First-principles data

DFT-PBEsol run on (110) Cu₃AsTe₄ surface (space group Pmn2₁, No. 31), film 10.9 angstroms in thickness finished: surface energy per unit area = 0.35 J/m^2
DFT-HSE06 run on Y3NiZn2Al3 (space group P-62m), (10-10) surface, 18.0 Å film (remark: doubtful: it includes the strain energy of another functional's geometry) finished: surface energy per unit area = 1.33 J/m^2
MS-PBEl run on WPd3 (space group Pmmn), (100) surface, 9.0 Å film (remark: doubtful: it includes the strain energy of another functional's geometry) finished: surface energy per unit area = 2.00 J/m^2
r²SCAN+rVV10 run on (101̄0) In₂AgSc₃ surface (space group P3̄m1, No. 164), film 4.3 angstroms in thickness finished: surface energy per unit area = 1.43 J/m^2
DFT-PBEsol run on (110) ZnBa surface (space group Pm3̄m, No. 221), film 11.3 angstroms in thickness finished: surface energy per unit area = 0.51 J/m^2
r²SCAN+SOC run on (001) Rh₃TiZr₂ surface (space group Immm, No. 71), film 14.6 angstroms in thickness (remark: doubtful: it includes the strain energy of another functional's geometry) finished: surface energy per unit area = 1.60 J/m^2
DFT-r2SCAN run on In2GeSTe2 (space group I4mm), (100) surface, 8.4 Å film finished: surface energy per unit area = 0.10 J/m^2
r²SCAN+SOC run on (100) SnV₇ surface (space group I4/mmm, No. 139), film 6.4 angstroms in thickness (remark: doubtful: it includes the strain energy of another functional's geometry) finished: surface energy per unit area = 2.45 J/m^2